First-principles data

[HSE06 hybrid DFT] wurtzite aluminum nitride (P6_3mc), pair made of a B dopant on an Al site and a Ca dopant on an Al site, charge +1, spin 1, about C1 symmetry, nucleus: Al with 4 N at 1.84 to 1.92 Å, 1.88 Å from the atom with the most spin (remark: the isotropic part lacks core polarization): smallest-magnitude principal value of the ²⁷Al hyperfine tensor = -23.9 MHz, intermediate-magnitude principal component of A(²⁷Al) = -26.7 MHz, largest-magnitude principal value of the ²⁷Al hyperfine tensor = -27.5 MHz
[HSE06 hybrid DFT] alpha-alumina (R-3c), Cr dopant on an Al site, charge +2, spin 1/2, about C1 symmetry, nucleus: Al with 6 O at 1.82 to 2.05 Å, 2.84 Å from the atom with the most spin (remark: the isotropic part lacks core polarization): smallest-magnitude principal value of the ²⁷Al hyperfine tensor = 13.4 MHz, intermediate-magnitude principal component of A(²⁷Al) = 13.5 MHz, largest-magnitude principal value of the ²⁷Al hyperfine tensor = 18.4 MHz